Calculated properties

| crystal | symmetry | theory | hole effective mass along the c axis [m_0] | hole effective mass along the a axis [m_0] | b-axis hole mass m_h,b [m_0] |
|---|---|---|---|---|---|
| MnSe3U | Cmcm | DFT-r2SCAN | 0.56 | 0.93 | 3.3 |